Calculations on H solute at the (10-12)[1-210] symmetrical tilt grain boundary in hcp Ru (one solute atom per 0.69 nm²) with RPBE (remark: the same calculation in r2SCAN missed its lab check) yield a segregation energy at the most stable site, relative to an interstitial site in bulk Ru (negative = favorable segregation) of -0.08 eV.